r²SCAN run on a-Zr0.51Si0.15B0.2P0.14 (remark: a learned potential made the glass) finished: ρKG(300 K) = 228 μΩ-cm
r2SCAN+rVV10 run on amorphous Ta62Ba15Zr13Ge10 oxide (remark: a learned potential made the glass; this method failed its lab check; its conductivities tend to be low) finished: Allen-Feldman thermal conductivity at 100 K = 0.333 W/mK, Allen-Feldman thermal conductivity at 150 K = 0.443 W/mK, Allen-Feldman thermal conductivity at 200 K = 0.523 W/mK, Allen-Feldman thermal conductivity at 250 K = 0.583 W/mK, Allen-Feldman thermal conductivity at 400 K = 0.684 W/mK, Allen-Feldman thermal conductivity at 500 K = 0.718 W/mK
r2SCAN+rVV10 run on amorphous Sn59Mg21Si20 oxide (remark: a learned potential made the glass) finished: 300 K min. thermal conductivity (Cahill-Pohl) = 1.0 W/mK, high-temperature limit of the Cahill-Pohl minimum thermal conductivity = 1.2 W/mK, longitudinal speed of sound = 5.47 km/s, transverse acoustic velocity = 2.87 km/s
r2SCAN+rVV10 run on amorphous Si74N26 at 2.586 g/cm³ (remark: a learned potential made the glass) finished: Young's modulus E = 152.728 GPa, ⟨CN⟩ = 3.737, bond length averaged over all bonds = 2.099 Å, formation energy = -0.276 eV/atom, P = 0.411 GPa
HSE run on a-O0.75W0.25, Ti interstitial (remark: this method missed its lab check; a learned potential made the glass) finished: standard deviation over sites of the vertical charge transition level above the VBM, charge +3 to +4 = 0.41 eV
HSE run on a-YSiAlOxNy (Y:Si:Al = 43:38:19, O:N = 90:10) (remark: a learned potential made the glass) finished: calculated bandgap energy with band tails included = 5.014 eV
HSE run on a-Si0.4N0.4O0.2, Re at the Si position, averaged over sites (remark: this method failed its lab check in oxides; a learned potential made the glass) finished: effective U for charge state 0 = 1.25 eV
r²SCAN run on a-O0.6Al0.4, Ag interstitial, averaged over sites, Fermi level at top of valence band, silver in equilibrium with its fcc metal (remark: the same calculation in HSE06 failed its lab check; a learned potential made the glass) finished: defect formation energy (q = +3) = 1.04 eV, defect formation energy (q = +2) = 0.17 eV, defect formation energy (q = +1) = -0.07 eV, defect formation energy (q = 0) = 3.40 eV, defect formation energy (q = -1) = 6.67 eV